Computed values

Ni5O4(SO4) (space group R-3m); r2SCAN+U; magnetization M 0.00 μB per atom